Computed values

When interstitial H near the interface of amorphous Al2O3 on amorphous InGaZnO4 (5.2 Å into the amorphous Al2O3 from interface 2, bonded to 1 O at charge +1, bonded to 3 Al at charge -1) is calculated with TASK (remark: one site in one model; one charge is only metastable; its depth differs with its charge; the same calculation in HSE06 missed its lab check), the transition level above valence band of amorphous InGaZnO4 (+1/-1) is 3.01 eV.

We ran HISS on an O vacancy with added 2 H near the interface of amorphous SiO2 on amorphous InGaZnO4 (model 2) (1.3 Å into the amorphous InGaZnO4 from interface 2) (remark: one site in one model; one charge is only metastable; the glass itself may hold the carrier; the same calculation in HSE06 missed its lab check) and found that its transition level above valence band of amorphous InGaZnO4 (+2/0) is 4.05 eV.